According to WC, Pd$_{3}$Sn$_{4}$ (R$\bar{3}$m) has a density of states within about 0.2 eV of the Fermi level of 0.370 states/eV per atom.

According to r2SCAN, As$_{2}$NiW (P6$_{3}$/mmc) has a density of states within about 0.2 eV of the Fermi level of 0.300 states/eV per atom, a shear modulus (Hill average) of 93.10 GPa, a Young's modulus (Hill average) of 236.8 GPa, an elastic constant C11 of 262.7 GPa, an elastic constant C12 of 110.2 GPa and an elastic constant C13 of 130.4 GPa.

At the PBEsol level, TiMnRh2 (P4/mmm) (on the lattice of ScMnRh2) shows a density of states within about 0.2 eV of the Fermi level of 0.490 states/eV per atom, a mean Fermi velocity of 3.314 10⁵ m/s, a spin polarisation near the Fermi level of 6.27 %, a largest spin moment on one atom of 3.747 μB, a magnetocrystalline anisotropy (positive for an easy axis) of -0.003 meV/atom and a magnetocrystalline anisotropy per volume (positive for an easy axis) of -0.027 MJ/m³.

According to HSE06+D3(BJ), 1T-TiTe2 (P-3m1) (-3% biaxial strain in the (11-20) plane) has a density of states within about 0.2 eV of the Fermi level of 0.306 states/eV per atom, a mean Fermi velocity of 5.693 10⁵ m/s, an energy relative to the unstrained cell of 15.61 meV/atom and a mean in-plane stress, positive in tension of -3.787 GPa.

At the WC level, Co$_{5}$Cu (Cmmm) shows a density of states within about 0.2 eV of the Fermi level of 1.025 states/eV per atom, a spin polarisation near the Fermi level of -68.45 % and a largest spin moment on one atom of 1.680 μB.

At the HSE06 level, Fe3GaCd2 (P4/mmm) (remark: doubtful) shows a density of states within about 0.2 eV of the Fermi level of 0.284 states/eV per atom and a spin polarisation near the Fermi level of -34.16 %.

At the TM level, Mn2Au3 (I4/mmm) (+3% biaxial strain in the (001) plane, other dimensions held) shows a density of states within about 0.2 eV of the Fermi level of 0.398 states/eV per atom, a spin polarisation near the Fermi level of -21.02 % and a largest spin moment on one atom of 3.972 μB.

According to PBEsol+SOC, FeSe$_{6}$Zr$_{3}$ (R$\bar{3}$) has a density of states within about 0.2 eV of the Fermi level of 0.644 states/eV per atom, a largest spin moment on one atom of 2.875 μB and a largest orbital moment on one atom, in size of 0.186 μB.

According to WC, InOSc$_{3}$ (Pm$\bar{3}$m) (ε_[111] = +1.5%, uniaxial) has a density of states within about 0.2 eV of the Fermi level of 0.690 states/eV per atom.

According to vdW-DF3-opt1, Ir$_{3}$Si$_{2}$ (P$\bar{3}$m1) (biaxially strained by -2% in the (0001) plane) has a density of states within about 0.2 eV of the Fermi level of 0.210 states/eV per atom, an energy relative to the unstrained cell of 11.50 meV/atom and a mean in-plane stress, positive in tension of -6.091 GPa.

According to r2SCAN, Cu$_{2}$InRh (Pmm2) (constrained to the RhAgCu$_{2}$ lattice) has a density of states within about 0.2 eV of the Fermi level of 0.440 states/eV per atom, a shear modulus (Hill average) of 62.52 GPa, a Young's modulus (Hill average) of 169.8 GPa, a Poisson's ratio (Hill average) of 0.358, a longitudinal speed of sound in a polycrystal of 5.177 km/s and a transverse speed of sound in a polycrystal of 2.435 km/s.

According to HSE06, In$_{4}$SSe (Amm2) (under biaxial strain of +1.5% in the (001) plane, other dimensions fixed) has a density of states within about 0.2 eV of the Fermi level of 0.175 states/eV per atom, an energy relative to the unstrained cell of 3.065 meV/atom and a mean in-plane stress, positive in tension of 1.191 GPa.

According to r2SCAN+D3(BJ), ClPTa (Cm) (biaxially strained by +1% in the (001) plane) has a density of states within about 0.2 eV of the Fermi level of 0.253 states/eV per atom, an energy relative to the unstrained cell of 1.654 meV/atom and a mean in-plane stress, positive in tension of 1.525 GPa.

According to r2SCAN, LaPdSr$_{3}$ (I4mm) (remark: doubtful: the average over energy may be far from the value at the Fermi level itself, and can even change the other way) has a density of states within about 0.2 eV of the Fermi level of 0.989 states/eV per atom.

At the vdW-DF-C09 level, Bi$_{3}$CoCu (P6$_{3}$mc) shows a density of states within about 0.2 eV of the Fermi level of 0.802 states/eV per atom.

At the PBEsol+SOC level, CrNi$_{3}$S$_{4}$ (P$\bar{4}$3m) shows a density of states within about 0.2 eV of the Fermi level of 1.089 states/eV per atom.

At the PBEsol level, V3NbFe2 (P4/mmm) shows a density of states within about 0.2 eV of the Fermi level of 1.283 states/eV per atom, a spin polarisation near the Fermi level of 33.40 %, a shear modulus (Hill average) of 36.73 GPa, a Young's modulus (Hill average) of 104.1 GPa, an elastic constant C11 of 248.8 GPa and an elastic constant C12 of 193.0 GPa.

At the r2SCAN level, Pt4NiCd (P4/mmm) shows a density of states within about 0.2 eV of the Fermi level of 0.565 states/eV per atom, a largest spin moment on one atom of 1.079 μB and an orbital moment of the most magnetic element of 0.022 μB.

According to PBEsol, Mn2C (I4/mcm) (using the Mn2B cell parameters) has a density of states within about 0.2 eV of the Fermi level of 1.187 states/eV per atom, a spin polarisation near the Fermi level of 31.47 % and a largest spin moment on one atom of 0.493 μB.

According to r2SCAN, Bi$_{2}$Ga$_{3}$P (P4/mmm) (constrained to the In$_{3}$PBi$_{2}$ lattice) has a density of states within about 0.2 eV of the Fermi level of 0.479 states/eV per atom.

According to LDA, Al$_{4}$Fe$_{3}$Mn$_{2}$ (P$\bar{3}$m1) (P = 12 GPa) has a density of states within about 0.2 eV of the Fermi level of 0.961 states/eV per atom, a spin polarisation near the Fermi level of -18.18 % and a largest spin moment on one atom of 1.240 μB.

At the r2SCAN level, GaSc$_{5}$Te$_{4}$ (I4/m) (P = 2 GPa) shows a density of states within about 0.2 eV of the Fermi level of 0.469 states/eV per atom.

At the PBEsol level, CoNbRu$_{3}$Ta$_{3}$ (Amm2) shows a density of states within about 0.2 eV of the Fermi level of 0.925 states/eV per atom.

At the rev-vdW-DF2 level, S$_{6}$Sn$_{2}$W (C2/m) (ε = +2% along [010], all other strain components zero) shows a density of states within about 0.2 eV of the Fermi level of 0.481 states/eV per atom, an energy relative to the unstrained cell of 2.408 meV/atom and a uniaxial stress, positive in tension of 1.968 GPa.

According to PBEsol, SeV (P6$_{3}$/mmc) (remark: not the ground state) has a density of states within about 0.2 eV of the Fermi level of 0.966 states/eV per atom, a mean Fermi velocity of 2.248 10⁵ m/s, a spin polarisation near the Fermi level of 43.09 % and a largest spin moment on one atom of 1.815 μB.

According to WC, AsC$_{2}$Hf$_{4}$Pb (P$\bar{6}$m2) has a density of states within about 0.2 eV of the Fermi level of 0.274 states/eV per atom.

According to r2SCAN, CrMnAl (I4mm) has a density of states within about 0.2 eV of the Fermi level of 0.507 states/eV per atom, a mean Fermi velocity of 3.347 10⁵ m/s, a shear modulus (Hill average) of 143.4 GPa, a Young's modulus (Hill average) of 352.5 GPa, an elastic constant C11 of 415.0 GPa and an elastic constant C12 of 104.7 GPa.

According to vdW-DF2, PdNiSn (P4/nmm) has a density of states within about 0.2 eV of the Fermi level of 0.321 states/eV per atom.

According to MS2, HfNiSi$_{4}$Zr$_{2}$ (Pm) (biaxially strained by -1.5% in the (010) plane) has a density of states within about 0.2 eV of the Fermi level of 0.486 states/eV per atom.

At the r2SCAN+SOC level, CoGeIrMn (F$\bar{4}$3m) shows a density of states within about 0.2 eV of the Fermi level of 0.251 states/eV per atom, a largest spin moment on one atom of 3.524 μB and a largest orbital moment on one atom, in size of 0.045 μB.

According to PBEsol+SOC, Fe$_{3}$Zn (Immm) has a density of states within about 0.2 eV of the Fermi level of 0.761 states/eV per atom, a largest spin moment on one atom of 2.239 μB, a largest orbital moment on one atom, in size of 0.054 μB and an energy relative to the Fm-3m structure of -20.04 meV/atom.

According to BEEF-vdW, NiCo4Ge2 (R-3m) has a density of states within about 0.2 eV of the Fermi level of 0.942 states/eV per atom, a spin polarisation near the Fermi level of -34.47 % and a largest spin moment on one atom of 0.634 μB.